Calculated properties

| Formula | Space group | Case | Theory | Remark | Result |
|---|---|---|---|---|---|
| ruthenium adatom on a free-standing trigonal-prismatic (2H) MoS2 monolayer | - | - | r2SCAN+rVV10+SOC | such values missed their lab check | (+/0) donor level above the valence band 0.53 eV; (+/0) donor level below the conduction band 1.20 eV; vacuum-referenced (+1/0) charge transition level -5.60 eV; (0/-) acceptor level above the valence band 1.59 eV; (0/-) acceptor level below the conduction band 0.14 eV; vacuum-referenced (0/-1) charge transition level -4.54 eV |
| As2Se3 (arsenic triselenide) | C2/m, No. 12 | Ti_i center, under the most favourable growth conditions for the dopant, Δμ_Ti = -3.52 eV relative to the elemental phase | r2SCAN+rVV10 with HSE06 band edges | a lower state may be missing; not checked against measurements | E_f(q = +1, E_F = E_VBM) 1.76 eV; E_f(q = 0, E_F = E_VBM) 2.46 eV; E_f(q = -1, E_F = E_VBM) 3.30 eV |
| single O2 molecule in an interstitial position in low-density (4.75 g/cm³) amorphous InGaZnO4 | - | next to a void, where at charge 0 it settles as molecular O2 in the triplet state, both O atoms lacking bonds to metal cations | HISS | a learned potential made the glass; not checked against measurements, and a related check on crystals missed; one site in one model | effective electron–electron correlation energy U 0.97 eV |
| Ru(10-15) with adsorbed CH3NC(CH3)NCH2 | - | - | detailed balance with unit sticking on RPBE//rev-vdW-DF2 | the same calculation in rev-vdW-DF2 missed its lab check on binding energies | lg(k_des/s⁻¹) at T = 200 °C -5.3; lg(k_des/s⁻¹) at T = 300 °C -1.1; lg(k_des/s⁻¹) at T = 400 °C 1.8 |
| monoclinic (P21/c) ZrO2 with Mg on 3.12% of the cation sites and compensating vacancies on 1.56% of the O sites | - | clamped to the polar phase's (111) plane at +1% biaxial strain, in its own lowest orientation, one quasi-random Zr31MgO63 cell | r2SCAN+rVV10 | not checked against measurements; the monoclinic phase is strongly distorted | mean static dielectric constant at fixed strain 21.7; static permittivity normal to the film at fixed strain, with its long axis at about 55° to the film's normal, its twofold axis at about 55° to the film's normal and the normal within its obtuse angle 22.2; tr(ε_∞)/3 4.99; smallest eigenvalue of the static ε_r tensor at zero strain change 20.4; intermediate principal static κ at fixed strain 21.6; ε_max^S (static, largest principal value) 23.1 |
| wurtzite AlN doped with 8.33% Lu on the cation sites | - | (0001) film, in-plane biaxial strain -2%, a single quasi-random Al44Lu4N48 configuration, best (lowest) unconstrained path found for reversing P in 48 f.u. | r2SCAN+rVV10 | not checked against measurements | transition-state energy for polarization switching, relative to the initial polar state 83.3 meV per formula unit |
| amorphous oxide with a metal composition of In:Ga:Zn = 10:1:1 | - | In atom (neighbours O at 2.14, 2.19, 2.19, 2.21 and 2.28 Å; H at 1.82 Å; nearest metal Ga at 3.12 Å; 1.82 Å from the defect) at interstitial H (charge -1; as H on metal; nearest metals In at 1.8 Å, In at 2.1 Å, In at 2.9 Å, In at 2.9 Å and In at 3.2 Å) | HSE06 on r2SCAN geometries | such values missed their lab check, which had only other elements; a learned potential made the glass; usually not the lowest form at this charge | ¹¹⁵In quadrupolar coupling constant C_Q -253 MHz; EFG asymmetry parameter η 0.46 |
| TaSi2 (tantalum disilicide) | P6222, No. 180 | vacancy-mediated Na diffusion, Si-site substitutional–vacancy pair, vacancy also on the Si site | RPBE on r2SCAN geometries | the same calculation in r2SCAN missed its lab check | E_a for diffusion at constant c_v 0.86 eV |
| parallel-stacked bilayer WSe2 along the AbA BcB → AbA CaC sliding path | - | out-of-plane pressure of 2 GPa, stacking labeled bottom to top, anions in uppercase | LDA | the same calculation in r2SCAN+rVV10 missed its lab check | FK-model width of a shear domain boundary 2.88 nm |
| diamond cubic silicon | - | Ni_Si center | r2SCAN with HSE06 band edges | unreliable, as a larger cell changes the relaxation energy greatly; this method missed its lab check on levels | mean phonon energy ħω for hole capture at q = -1 36 meV |
| solid Ga(dmae)2Cl | - | molecular crystal, space group Pna21, 4 formula units per primitive cell, an ordered model of a disordered crystal | rev-vdW-DF2 | this method missed its lab check on differences between like compounds; this functional's sublimation energies depend on the pseudopotentials | E_sub (no ZPE or thermal corrections) 109.3 kJ mol⁻¹; Δ_subH at 298 K 103.8 kJ mol⁻¹; ΔE (crystal → unrelaxed gas-phase molecules) 112.8 kJ mol⁻¹; molecular relaxation energy (gas-phase minimum minus isolated molecule at its crystal geometry) -3.5 kJ mol⁻¹ |
| clean C54-TiSi2(001) surface | - | reaction [C4H9O3P]H* + MoCl5 → [C4H9O3P]MoCl4* + HCl at a full inhibitor layer of butylphosphonic acid (bound by BuPO3H2 → PC4H10O3* + H*; 3.8 per nm²), 1.57 nm² slab cell, gas phase at 10 Pa | transition-state theory on optB88-vdW//r2SCAN+rVV10 | not checked against measurements; each molecule is taken to wait as the bound ion; from a constrained structure, not a true saddle; the adsorbed precursor is ionized, so this holds only at about one per cell; the constraint may raise the top; the products lie above the transition state; the slab has a lower form; with estimated vibrations | Arrhenius activation energy of the reaction from the adsorbed state at 400 °C 1.36 eV; decadic logarithm of the rate coefficient in s⁻¹ for reaction out of the adsorbed state at 400 °C 0.5 |
| fcc Rh Σ11 (113)[1-10] symmetric tilt GB with H at the boundary | - | segregant areal density 1.19 nm^-2 | RPBE | the same calculation in r2SCAN missed its lab check | strongest-binding-site segregation energy, relative to the most stable site in bulk Rh (negative if bound) -0.15 eV |
| AlN (wurtzite), Zn content 16.7% and Ti content 16.7% of cation sites | - | fully relaxed, single Al32Zn8Ti8N48 SQS, single domain | LDA | not checked against measurements | piezoelectric coefficient e33 1.81 C m⁻²; piezoelectric coefficient e31 -0.62 C m⁻²; piezoelectric coefficient e15 -0.28 C m⁻²; e31,f piezoelectric coefficient of a substrate-clamped film -1.44 C m⁻² |
| W (tungsten) | Im-3m, No. 229 | H_i migration | r2SCAN | this method missed its lab check on activation energies | activation barrier for 3D migration neglecting zero-point vibrational energy 0.22 eV; activation barrier for 3D migration including zero-point vibrational energy 0.18 eV |
| O-deficient, Ca-doped monoclinic Hf0.5Zr0.5O2 (P21/c), 9.38% of cation sites holding Ca and 4.69% of O sites empty for charge neutrality | - | no applied stress, one SQS realization with cell contents Zr15Hf14Ca3O61 | PBEsol | not checked against measurements | shortest pseudocubic lattice parameter 5.155 angstrom; intermediate pseudo-cubic cell parameter 5.182 angstrom; largest pseudocubic lattice parameter 5.307 angstrom |